Crystal & Symmetry & Case & Functional & Remark & Result \\
\hline
HfC & Fm$\bar{3}$m & vacancy-mediated Ti diffusion, on the Hf sublattice, in a pair with one Hf vacancy & PBEsol on r2SCAN geometries & not checked against measurements; a lower path may be missing; activation energies built on it missed their lab check & barrier to long-range 3D migration 5.74 eV; highest transition-state energy among the impurity hops, referenced to the ground-state impurity–vacancy complex 5.74 eV \\
zinc-blende BAs & - & point defect C$_{As}$, charge -1, Td symmetry, local vibrational mode: the 4th highest of 4, 3-fold degenerate, in a phonon gap & r2SCAN meta-GGA & - & fraction of the mode's kinetic energy localized on the defect's C atom 0.31; largest single-atom fractional contribution to the mode kinetic energy among the 4 B neighbors 1.73 Å away from the C of the defect 0.14; 2nd highest kinetic energy distribution (KED) fraction among the 4 boron atoms 1.73 Å from the defect's carbon 0.14; 3rd largest fractional contribution to the mode kinetic energy among the 4 B neighbors 1.73 Å away from the C of the defect 0.13; kinetic energy fraction of the mode localized on the 4th largest contributor of the 4 B neighbors at 1.73 Å from the defect C 0.13 \\
alpha-Al$_{2}$O$_{3}$ & R$\bar{3}$c & Si$_{Al}$-C$_{Al}$ complex, charge -1, spin 1/2, about C1 symmetry, nucleus: O with 3 Al at 1.76 to 1.84 Å, 2.29 Å from the atom with the most spin & DD-PBE0 on HSE06 geometries & - & isotropic hyperfine interaction with the oxygen-17 nucleus -74.8 MHz; ¹⁷O dipolar hyperfine coupling T (A∥ = a$_{iso}$ + 2T) -15.7 MHz; ¹⁷O nuclear quadrupole coupling e²Qq/h 3.15 MHz; spin density integrated over the atom's Voronoi cell 0.090 electrons \\
substitutional Ti on the Si site at the Σ3 (112)[1$\bar{1}$0] symmetric tilt grain boundary in CoSi$_{2}$ (fluorite structure) & - & 1.04 nm² per solute atom & RPBE & not checked against measurements; the fracture surfaces are metastable & effect of solute on work of separation, per solute atom, Rice-Wang (positive = cohesion-enhancing, negative = embrittling), ground-state solute site on either fracture surface -0.46 eV \\
ZnInGaO$_{4}$ & R3m & point defect Sr$_{Zn}$, direction-averaged, ordered cell, neutral charge state, n$_{def}$ = 1×10^20 cm^-3 & HSE06 (partly with r2SCAN force constants) + T-matrix and Boltzmann transport & the same calculation in r2SCAN missed its lab check; the real, disordered material conducts heat much less well & LTC at 300 K with the defect modelled solely by its mass difference ΔM 24.0 W m⁻¹ K⁻¹; phonon thermal conductivity at 300 K with defect-induced force-constant changes but no mass difference 17.6 W m⁻¹ K⁻¹ \\
reaction Ru(Me-amd)2(CO)2* → Ru(CH3NC(CH3)NCH2)(Me-amd)(CO)2* + H* on Ru(10-15) precovered with 5.9 O per nm² & - & 1.69 nm² cell, Me-amd: N,N'-dimethylacetamidinate & optB88-vdW//rev-vdW-DF2 & the same calculation in rev-vdW-DF2 missed its lab check on clean surfaces' barriers; the layer rearranges into a higher form than its reference, and a lower one may exist; the search may have missed a lower arrangement of the layer & forward barrier E$_{a}$,fwd, referenced to the adsorbed reactant 1.15 eV; apparent activation energy relative to the gas-phase reactant -2.78 eV \\
galena (PbS) & Fm-3m & Mo on Pb's site & DD-RSH-CAM & a further charge may be stable; this method missed its lab check & highest stable defect charge state 1 e; lowest stable charge state 0.00 e \\
scission of the boron–oxygen bond of BF$_{2}$-OSi(OH)$_{3}$, a cluster model of borosilicate glass, by a pair of HF molecules in water & - & extra explicit H2O: 3, etchant: 1 mol/L, preassociated, mechanism: associative & LC-ωPBE-D3(BJ)/SMD//B3LYP-D4 & this method missed its lab check; the change with temperature is unreliable; rough, as its top isn't a saddle & log10 of the per-bond transition state theory rate in s⁻¹ at 80 °C with 1 M preformed etchant complex 0.8 \\
clean monoclinic HfO$_{2}$($\bar{1}$11) slab & - & reacted SiH3Cl (split into SiH3 (on O) and Cl (on Hf)), surface concentration Γ = 0.76 nm⁻² & r2SCAN on r2SCAN+rVV10 geometries & other products may be lower & adsorbate-induced VL shift vs. the surface before adsorption 0.07 eV \\
Si0.5Ge0.5(100)-(2×1), with one Cl on each dimer atom & - & etch step (*Ge)2(*GeCl)SiCl + Cl(g) → (*Ge)2SiCl2 + *GeCl• (Cl• breaking the Si-Ge dimer bond, from the Si side), at a site where one Si atom starts bonded to Cl at 2.04, Ge at 2.38, Ge at 2.39, Ge at 2.46 Å, 1.22 nm² cell & RPBE//r2SCAN+rVV10 & r2SCAN+rVV10 missed its lab check on barriers; its electronic state is in doubt; one random arrangement of the alloy; semilocal DFT tends to lower or remove radicals' barriers; without the halogen atom's spin-orbit coupling & saddle-point energy relative to the separated reactants -0.97 eV \\
polar Pca2₁ ZrO$_{2}$ with cation-site fractions of 6.25% Y and 6.25% V & - & fully relaxed, one Zr$_{28}$Y$_{2}$V$_{2}$O$_{64}$ special quasirandom structure (SQS), single-domain, x_1 along the long axis and x_3 along P, with P referenced to fluorite & r2SCAN meta-GGA & not checked against measurements; the polar phase is strongly distorted & elastic stiffness coefficient c11 (Voigt notation) 261 GPa; elastic stiffness coefficient c22 (Voigt notation) 337 GPa; elastic stiffness coefficient c33 (Voigt notation) 376 GPa; elastic stiffness coefficient c23 (Voigt notation) 125 GPa; elastic stiffness coefficient c13 (Voigt notation) 90 GPa; elastic stiffness coefficient c12 (Voigt notation) 106 GPa \\
rutile (TiO$_{2}$) & - & point defect Ir$_{Ti}$, spin state with total moment 0 μB for defect charge -1 and 1 μB for defect charge -2 & HSE06 hybrid DFT & depends on the cell's size & total mass-weighted distortion ΔQ (-1/-2) 3.02 amu^½ Å; maximum atomic displacement between charge states -1 and -2 0.13 Å \\
amorphous In-Ga-Zn oxide (In:Ga:Zn = 3:1:1) & - & In atom (bonded to 4 O; to 5 O without the defect; 2.49 Å from the defect) at interstitial H (charge +1; as a hydroxyl; nearest metals In at 2.5 Å, Ga at 2.6 Å, Zn at 2.6 Å, In at 2.6 Å and In at 2.7 Å) & LAK on r2SCAN geometries & such values missed their lab check, which had only other elements; a learned potential made the glass & C_Q (e²qQ/h) of ¹¹⁵In -328 MHz \\
the gas-phase oxidative addition RhCl3 + H2O → RhH(OH)Cl3 & - & - & ωB97X-D3(BJ) & a ground state's spin is unsure & Rh Hirshfeld charge (first reactant) 0.47 e \\
a-In$_{2}$O$_{3}$ & - & O atom (bonded to 4 In; 3.51 Å from the defect) at interstitial H (charge -1; as H on metal; nearest metals In at 2.1 Å, In at 2.2 Å, In at 2.4 Å, In at 2.5 Å and In at 3.2 Å) & LAK on r2SCAN geometries & such values missed their lab check; a learned potential made the glass; usually not the lowest form at this charge; includes a lasting rearrangement of the glass & NQCC C_Q for ¹⁷O -1.72 MHz \\
vacancy on the C sublattice near the nitrided SiO$_{2}$/4H-SiC interface on the polar faces & - & 0.8 Å into the 4H-SiC from interface 2, the C face, (000-1), of 4H-SiC against nitrided SiO2, at a site bonded to 1 O + 3 Si & r2SCAN meta-GGA & one site in one model; the defect moves or rebonds away from this site; the same calculation in HSE06 missed its lab check & thermodynamic charge-state transition energy (+2/0) measured from the valence band top of 4H-SiC 0.43 eV \\
amorphous In-Zn oxide (In:Zn = 5:1) & - & O atom (bonded to 4 In; 3.42 Å from the defect) at an O vacancy holding two H (charge +2; as one H on metal and a hydroxyl; the missing O was bonded to 2 In and 1 Zn; nearest metals Zn at 1.8 Å, In at 2.2 Å, In at 2.5 Å, In at 3.4 Å and In at 3.4 Å) & r2SCAN meta-GGA & not checked against measurements; a learned potential made the glass; without the cell's charged background, about 0.2 eV higher per unit of positive charge; with the core hole its sign may differ & ΔE$_{B}$(O 1s, initial state) with respect to the pristine-film O average 0.03 eV; defect-induced initial-state shift in the O 1s binding energy of the same atom 0.13 eV \\
α-cristobalite SiO2(101) with 4.9 single silanols per nm² & - & band of the antisymmetric C-H stretch of CH3 bonded to N (the lower in wavenumber of 2 such; one mode per cell) at the reacting site after the step O-HfCl3* + MeNH2 → O-HfCl2(NHMe)* + HCl (earlier: HfCl4 binds at O-H and loses Cl as HCl), 1.6 nm² cell & r2SCAN+rVV10 & such values missed their lab check in r2SCAN+rVV10; the product may have lower forms & wave number (harmonic) 3069 cm^-1; fundamental frequency in the Morse oscillator model 2943 cm^-1; harmonic wavenumber after deuteration (H → D) 2275 cm^-1 \\
aqueous conversion of [Mn(C3H4N2)2(H2O)5]²⁺ (pentagonal bipyramidal, sextet, ligand bound by 2 ring N, protonated at ring N ×2) to [Mn(C3H4N2)2(H2O)4]²⁺ (octahedral, sextet, ligand bound by 2 ring N, protonated at ring N ×2) & - & balanced by liquid water; ligand, in any protonation state: pyrazole & r2SCAN-D4/SMD//B3LYP-D4 with no outer waters & not checked against measurements & ΔG°(25 °C) -18.9 kJ/mol \\
a shorted capacitor of wurtzite Al0.67Sc0.33N (0001) between Si-ended NiSi2(111) electrodes & - & 8 cation planes thick, ordered alloy with zigzag chains of the rarer cation, fluorite-type NiSi2 strained to fit the film, abrupt single-domain model, polarized from bottom to top, with one N vacancy in the outermost layer at the top interface, one per 83 Å², neutral cell & r2SCAN+rVV10 & not checked against measurements & electrons transferred from defect to bottom-electrode atoms (Bader) 0.12; ΔN$_{e}$ (Bader, defect to top electrode's own atoms) 1.26 \\
Pb$_{2}$ZrTiO$_{6}$ & R3m & vanadium at the Ti position & HSE06 hybrid DFT & less sure for a partly filled d or f shell; the host's gap is unsure; this method missed its lab check & (0/+1) charge transition level above the VBM 1.53 eV; (0/+1) charge transition level below the CBM 2.39 eV; (-1/0) charge transition level above the VBM 2.22 eV; (-1/0) charge transition level below the CBM 1.70 eV \\
polar Pca2₁ HfO$_{2}$ with cation-site fractions of 3.12% Ca and 6.25% Ta & - & fully relaxed, one Hf$_{29}$Ta$_{2}$CaO$_{64}$ special quasirandom structure (SQS), single-domain, x_1 along the long axis and x_3 along P, with P referenced to fluorite & r2SCAN meta-GGA & not checked against measurements & e33 -1.25 C/m²; e31 -1.94 C/m²; e32 -1.46 C/m²; e15 -0.29 C/m²; e24 0.66 C/m² \\
a-GaZnO (Ga:Zn = 5:1) & - & Ga atom (neighbours O at 1.82, 1.90 and 1.93 Å; H at 1.54 Å; nearest metal Zn at 3.05 Å; 1.54 Å from the defect) at an O vacancy with one H 2.8 Å away (charge -1; as H on metal; the missing O was bonded to 3 Ga; the metals nearest to the vacant site are Ga at 1.5 Å, Ga at 1.6 Å, Ga at 2.3 Å, Ga at 2.9 Å and Ga at 3.1 Å) & r2SCAN meta-GGA & not checked against measurements; a learned potential made the glass; metals trap two of the electrons; without the cell's charged background, about 0.2 eV higher per unit of positive charge; with the core hole its sign may differ & ΔE$_{B}$(Ga 1s, initial state) with respect to the pristine-film Ga average -0.58 eV; defect-induced initial-state shift in the Ga 1s binding energy of the same atom -0.53 eV \\
TaSi2 & P6222 & free-standing 1.09 nm thick (0001) film, 5 atomic layers & PBEsol + non-self-consistent spin-orbit coupling on rescaled r2SCAN geometries & - & electronic density of states at the Fermi energy, N(E$_{F}$) 0.741 states/(eV atom) \\